## N on O's site near the interface of amorphous HfO2 on amorphous InGa3Zn2O8, 2.3 Å into the amorphous InGa3Zn2O8 from interface 1
HISS results
remark: one site in one model; includes a wider rearrangement of the stack; its depth differs with its charge; the same calculation in HSE06 missed its lab check
thermodynamic transition level ε(+5/+4) relative to the valence band maximum of amorphous InGa3Zn2O8: 1.36 eV
thermodynamic transition level ε(+4/0) relative to the valence band maximum of amorphous InGa3Zn2O8: 2.81 eV

## N_O with added H near the a-Al2O3/a-InGa3Zn2O8 interface, a-InGa3Zn2O8 side of interface 1, d = 0.2 Å
r²SCAN results
remark: one site in one model; a metastable level in HSE06; the glass itself may hold the carrier; the passivant doesn't stay bonded at the defect; a nearby site is lower; a lower state of another sort isn't counted; includes a wider rearrangement of the stack; an unsure charge correction; its depth differs with its charge; the same calculation in HSE06 missed its lab check
thermodynamic transition level ε(+4/+3) relative to the valence band maximum of amorphous InGa3Zn2O8: 1.03 eV